Calculated properties

cubic gallium nitride, neutral missing Ga atom ($\mathrm{V_{Ga}}$), 32-atom host supercell by DFT-PBEsol → net magnetic moment of the simulation cell (spin only) 3 Bohr magnetons, maximum local spin moment 0.444 Bohr magnetons
ordered In$_{0.25}$Ga$_{0.25}$Al$_{0.5}$N (#25), neutral missing Ga atom ($\mathrm{V_{Ga}}$), 32-atom host supercell by DFT-PBEsol → net magnetic moment of the simulation cell (spin only) 3 Bohr magnetons, maximum local spin moment 0.462 Bohr magnetons
ordered AgCl$_{0.5}$Br$_{0.5}$ (#166), substitutional Zn on the Ag site ($\mathrm{Zn_{Ag}}$), 25% zinc-substituted, -1.5% equibiaxial strain in (0001) ∥ cubic {111} by DFT-PBE (remark: doubtful) → net magnetic moment of the simulation cell (spin only) 0.213 Bohr magnetons, maximum local spin moment 0.078 Bohr magnetons
ordered Cd$_{0.5}$Zn$_{0.5}$O (#31), neutral missing Zn atom ($\mathrm{V_{Zn}}$), 32-atom host supercell by r2SCAN+rVV10 → net magnetic moment of the simulation cell (spin only) 1.919 Bohr magnetons, maximum local spin moment 0.252 Bohr magnetons
HfSiC$_2$ (#8), substitutional Sc on the Hf site ($\mathrm{Sc_{Hf}}$) (site 4 of 5), 10% Sc substitution by WC (remark: doubtful) → net magnetic moment of the simulation cell (spin only) 0.123 Bohr magnetons, maximum local spin moment 0.030 Bohr magnetons
Cu2ZnSnS4 (I-4), Mn substituting for Cu (site 2 of 2), under -0.8% of biaxial strain in the (001) plane, 12.5% Mn by SCAN (remark: doubtful: the moment doesn't fit the electron count, so bands are partly filled on this k-mesh) → net magnetic moment of the simulation cell (spin only) 4.392 Bohr magnetons, maximum local spin moment 4.169 Bohr magnetons
ordered Sn$_{1.5}$Ge$_{0.5}$SiN$_4$ (#6), substitutional C on the N site ($\mathrm{C_{N}}$) (site 2 of 8), 12.5% C substitution by hybrid DFT (HSE06) (remark: doubtful) → net magnetic moment of the simulation cell (spin only) 0.200 Bohr magnetons, maximum local spin moment 0.107 Bohr magnetons
Mg3CdZn2O6 (P3m1), N substituting for O (next to 3 Cd and 1 Mg), 4.17% N by DFT (LDA) → net magnetic moment of the simulation cell (spin only) 1 Bohr magnetons, maximum local spin moment 0.424 Bohr magnetons
ordered W$_{0.5}$Mo$_{0.5}$O$_3$ (#129), substitutional N on the O site ($\mathrm{N_{O}}$) (next to 1 Mo), 1/24 substitution by DFT-PBEsol (remark: doubtful: the moment doesn't fit the electron count, so bands are partly filled on this k-mesh) → net magnetic moment of the simulation cell (spin only) 0.777 Bohr magnetons, maximum local spin moment 0.159 Bohr magnetons
TiSnS$_3$Se (#156), neutral native S interstitial ($\mathrm{S_{i}}$), 24-atom host supercell by DFT (LDA) (remark: doubtful) → net magnetic moment of the simulation cell (spin only) 0.000 Bohr magnetons, maximum local spin moment 0.000 Bohr magnetons
SnGeSiN$_4$ (#9), substitutional Ga on the Sn site ($\mathrm{Ga_{Sn}}$), 1/4 substitution by TPSS → net magnetic moment of the simulation cell (spin only) 0.998 Bohr magnetons, maximum local spin moment 0.127 Bohr magnetons
ordered GaSe$_{0.75}$S$_{0.25}$, neutral Se-on-Ga antisite defect ($\mathrm{Se_{Ga}}$) (site 4 of 4) in a sheet, 32-atom host supercell by DFT-PBEsol → net magnetic moment of the simulation cell (spin only) 1 Bohr magnetons, maximum local spin moment 0.142 Bohr magnetons
half-Heusler ScAuSn (#216), substitutional Ti on the Sc site ($\mathrm{Ti_{Sc}}$), 1/8 substitution by DFT-PBE (remark: doubtful) → net magnetic moment of the simulation cell (spin only) 0.322 Bohr magnetons, maximum local spin moment 0.189 Bohr magnetons
calcite-type indium borate, neutral missing In atom ($\mathrm{V_{In}}$), 40-atom host supercell by DFT (r2SCAN) → net magnetic moment of the simulation cell (spin only) 3 Bohr magnetons, maximum local spin moment 0.218 Bohr magnetons
Bi$_2$O$_2$Se (bismuth oxyselenide) (#139), substitutional As on the Se site ($\mathrm{As_{Se}}$), 1/5 substitution by DFT (r2SCAN) (remark: doubtful) → net magnetic moment of the simulation cell (spin only) 1 Bohr magnetons, maximum local spin moment 0.265 Bohr magnetons
BaAlSiH (#156), substitutional Zn on the Al site ($\mathrm{Zn_{Al}}$), +0.5% biaxial strain in the (0001) plane (indexed on the ordered cell), 1 in 9 by hybrid DFT (HSE06) (remark: doubtful) → net magnetic moment of the simulation cell (spin only) 1 Bohr magnetons